[r²SCAN with HSE06 band edges] Ag₃Cu₃P₂S₈ [No. 1], sulfur vacancy, 1a position (0.4, 0.5, 0.78), optimal growth conditions for forming this defect (remark: further charges may be stable): formation energy with Fermi level at valence band top (charge 0) = 0.74 eV
[r²SCAN with HSE06 band edges] chalcopyrite AgAlS₂, aluminum-on-sulfur antisite defect (remark: further charges may be stable): unpaired electrons (charge +3) = 0.00, unpaired electrons (charge +2) = 1, unpaired electrons (charge +1) = 0.00, unpaired electrons (charge 0) = 1, unpaired electrons (charge -1) = 0.00
[r²SCAN with HSE06 band edges] tetragonal scheelite LuNbO₄, nitrogen atom occupying an oxygen lattice site (remark: further charges may be stable): emission width at 300 K (electron capture at charge 0) = 0.69 eV
[r²SCAN] NdFe₄Sb₁₂ skutterudite(111) surface, terminated by NdSb₃ (out of NdSb₆), with 3 Sb beneath and, on the other side, terminated by 3 Sb (out of NdSb₆), with 3 Sb, 4 Fe, 3 Sb, NdSb₆ and 3 Sb beneath: mean surface energy = 0.84 J/m², mean tensile surface stress averaged over directions = 0.2 N/m
[r²SCAN+rVV10] ordered Hg₀.₅Cd₀.₅Te₀.₅Se₀.₅(10-11) surface [No. 160], Hg-terminated, with Se beneath: work function = 3.53 eV
[r²SCAN] wolframite-type InTaO₄, In and Ta on each other's sites, charge: 0: energy to exchange two nearby atoms = 1.47 eV
[r²SCAN] Fe7Sn8 [P2/m], (001) surface, ending in Sn over Fe: work function = 4.45 eV
[r²SCAN] Sc₈C₄N [No. 166], dilute oxygen atom occupying a nitrogen lattice site (remark: with a chemical potential of -4.0 eV for the replaced atom): heat of solution from its element = -6.98 eV